{"formula": "CaPdAl6", "sg": "P4/mmm", "xc": "vdW-DF-cx", "mean density of states in a window of roughly ±0.2 eV centred on EF [states/eV per atom]": 0.295}
{"formula": "TaWMoSi6", "sg": "Fmm2", "xc": "HSE06 hybrid DFT", "mean density of states in a window of roughly ±0.2 eV centred on EF [states/eV per atom]": 0.230}
{"formula": "BaLaCoO4", "sg": "I4mm", "xc": "MGGAC", "mean density of states in a window of roughly ±0.2 eV centred on EF [states/eV per atom]": 0.316, "spin polarization near the Fermi level [%]": -48.00, "maximum atom-resolved spin moment [μ_B]": 2.614}
{"formula": "LaFe2In2B", "sg": "P4/mmm", "xc": "DFT-LDA", "mean density of states in a window of roughly ±0.2 eV centred on EF [states/eV per atom]": 0.760}
{"formula": "PtAu5", "sg": "Cmmm", "xc": "r2SCAN meta-GGA", "mean density of states in a window of roughly ±0.2 eV centred on EF [states/eV per atom]": 0.289}
{"formula": "TiPtAuLi", "sg": "I-4m2", "case": "constrained to the TiPtAuCu lattice", "xc": "HSE06 hybrid DFT", "remark": "doubtful: the average over energy may be far from the value at the Fermi level itself, and can even change the other way", "mean density of states in a window of roughly ±0.2 eV centred on EF [states/eV per atom]": 0.204}
{"formula": "Ta2CoRu5", "sg": "I4/mmm", "case": "at 3 GPa", "xc": "OFR2", "mean density of states in a window of roughly ±0.2 eV centred on EF [states/eV per atom]": 1.075}
{"formula": "Sr2CuGa", "sg": "R3m", "xc": "r2SCAN meta-GGA", "mean density of states in a window of roughly ±0.2 eV centred on EF [states/eV per atom]": 0.781, "orientationally averaged unscreened plasma frequency [eV]": 3.030, "free-carrier plasma energy in the ab plane [eV]": 3.308, "ħω_p,c [eV]": 2.381, "orientationally averaged ρλ figure of merit [10⁻¹⁶ Ω m²]": 24.75, "bulk resistivity × MFP, basal plane [10⁻¹⁶ Ω m²]": 22.99}
{"formula": "Ga3AsSb2", "sg": "P3m1", "case": "at 6 GPa", "xc": "r²SCAN+SOC", "mean density of states in a window of roughly ±0.2 eV centred on EF [states/eV per atom]": 0.012}
{"formula": "MoCu", "sg": "Pmma", "xc": "LDA (VWN)", "mean density of states in a window of roughly ±0.2 eV centred on EF [states/eV per atom]": 0.733, "average band velocity magnitude at EF [10⁵ m/s]": 3.907}
{"formula": "Ge2Si2C", "sg": "R3m", "case": "(0001) biaxial strain, ε = -1.2%", "xc": "r2SCAN meta-GGA", "mean density of states in a window of roughly ±0.2 eV centred on EF [states/eV per atom]": 0.117, "E_strain [meV/atom]": 3.329, "avg. in-plane stress (+ = tension) [GPa]": -2.522}
{"formula": "Hf3TaN4", "sg": "Pmm2", "case": "+2.25% uniaxial strain along [100]", "xc": "r²SCAN+D3(BJ)-ATM", "mean density of states in a window of roughly ±0.2 eV centred on EF [states/eV per atom]": 0.301, "E_strain [meV/atom]": 8.949, "applied uniaxial stress (σ > 0 for tension) [GPa]": 11.01}
{"formula": "In2Ni2Te", "sg": "P-6m2", "xc": "DFT-LDA", "mean density of states in a window of roughly ±0.2 eV centred on EF [states/eV per atom]": 0.722, "spin polarization near the Fermi level [%]": -5.13, "maximum atom-resolved spin moment [μ_B]": 0.132}
{"formula": "NbRu3", "sg": "P63/mmc", "xc": "HISS", "mean density of states in a window of roughly ±0.2 eV centred on EF [states/eV per atom]": 0.787}
{"formula": "BaScZn4", "sg": "Pmmm", "xc": "DFT-LDA", "mean density of states in a window of roughly ±0.2 eV centred on EF [states/eV per atom]": 0.702}
{"formula": "TaIrPtNi", "sg": "Pmmm", "xc": "rMS-RPBEl", "mean density of states in a window of roughly ±0.2 eV centred on EF [states/eV per atom]": 0.279, "average band velocity magnitude at EF [10⁵ m/s]": 3.769}